According to AFQMC, triclinic InGaSeTe (P1) has a cohesive energy of 3.095 eV/atom.
According to AFQMC, zinc blende ZnSe (F4̄3m) has a cohesive energy of 2.868 eV/atom. In experiments on it, the cohesive energy is 2.58 eV per atom (bulk 3D crystal).